Calculated properties

tantalum niobium phosphide Ta₂NbP₃ (No. 38) by DFT-PBEsol -> unit-cell parameter a 3.318 Å, b lattice parameter 3.285 Å, lattice parameter c 17.08 Å, D_calc 9.774 g/cm³, average nearest-neighbor distance ⟨d_NN⟩ 2.519 Å, minimum nearest-neighbour distance 2.519 Å